Computed values

r2SCAN+U predicts that monoclinic CrMnO6W (C2) has a formation enthalpy of -2.10 eV/atom. r2SCAN+rVV10 gives cubic C6Cs2CuIrN6 (Fm-3m) a ρ of 3.72 g/cm3 and a cohesion energy of 5.63 eV/atom. PBE gives tetragonal BaCrS2 (P4/nmm) a V/N of 24.0 Å³/atom. PBE gives CrPSe (P213) a magnetic moment of 1.00 μB per atom. r2SCAN+rVV10 predicts that trigonal As8B18SeSi3 (P321) has a bulk elastic modulus of 62 GPa. r2SCAN gives monoclinic Cu3O6Ti2 (C2/m) a ρ of 4.77 g/cm3 and a cohesion energy of 5.52 eV/atom. HSE06 gives trigonal AgMgP2Y (P3m1) a computed bandgap of 1.25 eV. r2SCAN+rVV10 predicts that tetragonal F2K (I4/mmm) has a magnetic moment of 0.00 μB per atom. PBE predicts that monoclinic AsBaLi2SbZn (C2/m) has a V/N of 24.2 Å³/atom. r2SCAN+U gives triclinic Ag2Cr4O13 (P1) a magnetic moment of 0.00 μB per atom. r2SCAN gives orthorhombic BCReW2 (Cmcm) a formation enthalpy of -0.09 eV/atom. r2SCAN gives cubic BiNiSe (P2_13) (remark: the magnetic order is undecided) a magnetic moment of 0.04 μB per atom.